Calculations on Au in Fm-3m (+1.5% biaxial strain in the (111) plane) with DFT (PBEsol) (remark: doubtful: two programs disagree under PBEsol) yield a reflectance (589 nm) of 65.25 %, an index of refraction n for 589 nm light of 1.046, a k (589 nm) of 2.802 and an index of refraction n for 193 nm light of 1.585. Experiment gives unstrained Au (Fm-3m) a refractive index of 0.19 (at 650 nm, bulk metal). Calculations on tetragonal TiTaGe in P4/nmm (using the HfTaGe cell parameters) with r2SCAN meta-GGA yield a reflectance (589 nm) of 53.76 %, an index of refraction n for 589 nm light of 3.615, a k (589 nm) of 3.158, an index of refraction n for 193 nm light of 2.022 and a k (193 nm) of 2.618. Calculations on tetragonal Pd9InSn2 in P4/mmm with r2SCAN meta-GGA yield a reflectance (589 nm) of 70.07 %, an index of refraction n for 589 nm light of 2.694, a k (589 nm) of 4.728 and a k (193 nm) of 1.553. With DFT (PBEsol), we obtain for tetragonal Zr2Ag5 in I4/mmm a reflectance (589 nm) of 64.44 %, an index of refraction n for 589 nm light of 2.390, a k (589 nm) of 3.923, an index of refraction n for 193 nm light of 1.048 and a k (193 nm) of 1.615. With DFT (PBEsol), we obtain for trigonal Cu7Si2 in P-3m1 (at 12 gigapascals) a reflectance (589 nm) of 44.94 %, an index of refraction n for 589 nm light of 2.158, a k (589 nm) of 2.389, an index of refraction n for 193 nm light of 1.572 and a k (193 nm) of 1.983. Calculations on CaSnO3 in P4/mbm with HSE06+BSE yield a reflectance (589 nm) of 11.39 % and an index of refraction n for 589 nm light of 2.019. Calculations on Ti4FeC2N3 in R3m with r2SCAN meta-GGA yield a reflectance (589 nm) of 48.89 %, an index of refraction n for 589 nm light of 3.295, a k (589 nm) of 2.710, an index of refraction n for 193 nm light of 1.974 and a k (193 nm) of 2.063. With r2SCAN meta-GGA, we obtain for rhombohedral diantimony tritelluride (Sb2Te3) in R-3c a reflectance (589 nm) of 66.32 %, an index of refraction n for 589 nm light of 4.159, a k (589 nm) of 4.772, an index of refraction n for 193 nm light of 1.025 and a k (193 nm) of 1.610. Measurements on Sb2Te3 (trigonal, R-3m) find a refractive index of 9. Calculations on CrSn4C5 in P3m1 with DFT (PBEsol) yield a reflectance (589 nm) of 34.34 %, an index of refraction n for 589 nm light of 3.743, a k (589 nm) of 0.553, an index of refraction n for 193 nm light of 2.014 and a k (193 nm) of 2.384. With r2SCAN+D3(BJ), we obtain for GaAlNBi in Pmn21 (on the lattice of GaAlNSb) a reflectance (589 nm) of 53.82 %, an index of refraction n for 589 nm light of 2.759, a k (589 nm) of 3.126, an index of refraction n for 193 nm light of 1.325 and a k (193 nm) of 1.843. Calculations on CoAg2Cu3Sn6 in P3m1 with AM05 yield a reflectance (589 nm) of 71.96 %, an index of refraction n for 589 nm light of 2.440, a k (589 nm) of 4.793, an index of refraction n for 193 nm light of 0.837 and a k (193 nm) of 1.989. Calculations on monoclinic Ga6As5Sb in Pm with DFT (PBEsol) yield a reflectance (589 nm) of 43.53 %, an index of refraction n for 589 nm light of 4.351, a k (589 nm) of 1.480, an index of refraction n for 193 nm light of 0.951 and a k (193 nm) of 2.505. Calculations on orthorhombic TiSe5 in Cmcm (+2.4% biaxial strain parallel to (010)) with r2SCAN+D3(BJ) yield a reflectance (589 nm) of 44.88 %, an index of refraction n for 589 nm light of 2.537, an index of refraction n for 193 nm light of 1.091 and a k (193 nm) of 1.390. Calculations on tetragonal VCrIr6 in P4/mmm with revTPSS yield a reflectance (589 nm) of 66.92 %, an index of refraction n for 589 nm light of 4.600, a k (589 nm) of 4.926, an index of refraction n for 193 nm light of 1.000 and a k (193 nm) of 2.171. With r2SCAN meta-GGA, we obtain for orthorhombic V5Ir in Cmmm (at 4 gigapascals) a reflectance (589 nm) of 62.43 %, an index of refraction n for 589 nm light of 3.466, a k (589 nm) of 4.118, an index of refraction n for 193 nm light of 1.052 and a k (193 nm) of 2.600. With DFT (PBEsol), we obtain for tetragonal Ta4Mo3 in I4/mmm (uniaxial [100] strain of -1%) a reflectance (589 nm) of 56.58 %, an index of refraction n for 589 nm light of 3.454, a k (589 nm) of 3.462, an index of refraction n for 193 nm light of 1.013 and a k (193 nm) of 3.189.